diamond (C), doped with 10^19.97 cm⁻³ B, grown at 1700 °C by VASP (PBEsol) => log10 of the holes per cm³ 19.34, log10 of the solubility per cm³ 20.32, supersaturation -0.344 eV
CuScO2, doped with 10^18.3 cm⁻³ Ca, grown at 600 °C with anion share 0.2 and copper share 0.5 and 10^−1.5 bar of hydrogen, annealed at 600 °C by VASP (PBEsol with hybrid band edges) (remark: hydrogen from H2 or its compound with the anion, whichever gives it the lower chemical potential) => log10 of the holes per cm³ 17.48, log10 of the compensating charge per cm³ 16.86, supersaturation -0.0851 eV
950 °C-grown WSe$_{2}$ + 30% WS$_{2}$ alloy (anion share 0.7, Nb dopant at 10^20.7 atoms/cm³) by our DFT code (r2SCAN) => log10 of the holes per cm³ 20.70, acceptor level 0.0905 eV, supersaturation -0.141 eV
Ge, doped with 10^20.17 cm⁻³ Ga, grown at 900 °C by HSE (25% exact exchange in Si, 33% in Ge) defect energies in mass action => log10 of the holes per cm³ 20.17, log10 of the solubility per cm³ 20.72, supersaturation -0.412 eV